First-principles data

amorphous indium gallium zinc oxide with an atomic ratio of In:Ga:Zn = 1:1:2, O atom (bonded to 2 In and 2 Zn; 3.24 Å from the defect) at interstitial H (charge +1; as a hydroxyl; nearest metals Zn at 2.3 Å, Zn at 2.5 Å, Ga at 2.5 Å, In at 2.9 Å and Ga at 3.0 Å) by LAK on r2SCAN geometries (remark: such values missed their lab check; a learned potential made the glass; the sign means little, as η is near 1) → quadrupole coupling C_Q of ¹⁷O 1.52 MHz
amorphous InZnO_x (In/Zn = 1/1), O atom (bonded to 1 In and 3 Zn at 1.96 to 2.12 Å), defect-free, quenched sample 3 by HSE06 on r2SCAN geometries (remark: such values missed their lab check; a learned potential made the glass; the sign means little, as η is near 1) → quadrupole coupling C_Q of ¹⁷O 2.08 MHz
InGaZnO4 in the amorphous phase, O atom (bonded to 2 Ga and 1 Zn at 1.83 to 1.94 Å), defect-free, quenched sample 4 by r2SCAN (remark: such values missed their lab check; a learned potential made the glass) → quadrupole coupling C_Q of ¹⁷O 6.09 MHz, field-gradient asymmetry η 0.06
amorphous indium gallium zinc oxide with an atomic ratio of In:Ga:Zn = 2:1:1, O atom (bonded to 4 In; 3.60 Å from the defect) at interstitial H (charge +1; as a hydroxyl; nearest metals Zn at 2.5 Å, In at 2.7 Å, In at 2.8 Å, In at 3.2 Å and In at 3.2 Å) by r2SCAN (remark: such values missed their lab check; a learned potential made the glass) → quadrupole coupling C_Q of ¹⁷O -2.30 MHz, field-gradient asymmetry η 0.64